First-principles data

| compound | symmetry | case | theory | remark | result | measured |
|---|---|---|---|---|---|---|
| Sr₃Zn₆Sb₅As | No. 157 | - | DFT (PBEsol) | - | crystallographic density D_x 5.773 g/cm3; mean nearest-neighbour distance 2.735 Å; unit-cell parameter a 7.681 Å; c-axis length 7.538 Å; average distance between Sb and its 4 nearest neighbours 2.707 Å; average distance between As and its 4 nearest neighbours 2.556 Å | - |
| Al4InGaSe6 | - | sheet | DFT (r2SCAN) | doubtful | EA 3.78 eV | - |
| InAlPAs | No. 6 | (010) surface, 10.2 Å thin film | DFT (PBEsol) | - | EA 4.45 eV | - |
| B1 indium nitride | - | (110) surface, 11.7 Å thin film | DFT (LDA) | doubtful: it includes the strain energy of another functional's geometry | surface energy per unit area 1.76 J/m² | - |
| PbFI | - | substitutional Bi on the Pb site (BiPb) in a sheet, in-plane biaxial strain ε = +1.5%, substitution fraction 1/8 | hybrid DFT (HSE06) | - | calculated ε(lowest unoccupied) − ε(highest occupied) 1.722 eV; net μ_spin per cell 1 μ_B; maximum local spin moment 0.612 μ_B | - |
| ferroelectric orthorhombic zirconia | - | (100) surface, 13.1 Å thin film | MACE-MPA-0+D3(BJ) (machine-learned potential) | doubtful: the cells may differ in a second way, such as a distortion that only some of them made, so their differences needn't come from the stated change | surface energy per unit area 1.42 J/m² | ZrO2 (monoclinic, P21/c): mean surface energy = 1.9 J/m² (surface enthalpy, derived from experimental data) |
| hafnium tin sulfide (HfSn₂S₆) | No. 12 | - | PET-OMAD-S+D3(BJ) (machine-learned potential) | - | mean atomic volume 21.0 Å^3/atom | - |
| Rb4SeS | P4/mmm | - | DFT (PBEsol) | - | electron effective mass m* 0.32 mₑ | - |
| GeSe₂ (germanium diselenide) | No. 43 | - | PET-MAD-S 1.6+D3(BJ) (machine-learned potential) | - | mean atomic volume 29.1 Å^3/atom | - |
| SbNbO4 | Pna21 | Sn substituting for Sb, 25% Sn | WC | - | net μ_spin per cell 0.992 μ_B; maximum local spin moment 0.246 μ_B | - |
| NbSb2 | C2/m | (110) surface, 6.7 Å film | DFT (PBEsol) | - | work function φ 4.69 eV | - |
| TiN (titanium nitride) | - | film, in (110) orientation,, approx. thickness 8 Å, Hf instead of the outermost Ti | PBE+rVV10L | - | mean density of states in a window of roughly ±0.2 eV centred on E_F 0.548 states/eV per atom | - |
| MnFe5 | C2/m | - | DFT (PBEsol) | - | net spin moment 1.89 Bohr magnetons per atom | - |
| Ta₂Nb₂CN₃ | No. 12 | - | MACE-MPA-0 (machine-learned potential) | - | bulk modulus B 323 GPa | - |
| zinc-blende SiGe | - | (110) surface, H-capped slab of thickness 4.0 Å | DFT (PBE) | - | ionisation energy 5.02 eV | - |
| Mo (molybdenum) | No. 229 | (001) surface, 11.0 Å thin film | DFT (PBEsol) | - | work function φ 4.01 eV | work function = 4.4 eV (single crystal, (001) face) |
| Te5Se | P2 | (100) surface, 11.6 Å film | HSE06@PBE | - | calculated direct gap E_g,dir 0.891 eV | - |
| titanium niobium aluminum carbide (TiNbAlC) | No. 187 | neutral C vacancy defect (VC), relative to the pure elements, supercell of 32 atoms | DFT (r2SCAN) | - | E_f 3.35 eV | - |
| 3R-molybdenum disulfide | - | neutral Mo-on-S antisite defect (MoS) (site 2 of 2), 36-atom supercell at -1% (0001) epitaxial strain | rev-vdW-DF2 | - | calculated ε(lowest unoccupied) − ε(highest occupied) 0.074 eV | - |
| TaNbCN | P3m1 | O substituting for C (next to 6 Ta), 1 in 8 | DFT (PBEsol) | - | energy of substitution -1.28 eV | - |
| GeSi₃O₈ | No. 10 | substitutional N on the O site (NO) (site 3 of 4), 1 in every 32 substituted | PBEsol0 | doubtful | calculated largest spacing between adjacent energy levels near the Fermi level 3.678 eV | - |
| beta-germanium nitride | - | substitutional O on the N site (ON) (site 1 of 2), 12.5% O-doped | DFT (PBEsol) | - | unit-cell parameter a 8.222 Å; c-axis length 3.116 Å; ⟨d_NN⟩ (dopant site, 3-fold coordination) 1.941 Å; per-atom volume change ΔV/V_0 3.790 % | - |
| In3AsSb2 | Imm2 | (010) surface, 20.7 Å film | DFT (r2SCAN) | - | ionisation energy 4.78 eV | - |
| Si₄Ge₃C | No. 215 | neutral Si vacancy defect (VSi), relative to the pure elements, supercell of 32 atoms | PET-OMat-S (machine-learned potential) | - | E_f 1.27 eV | - |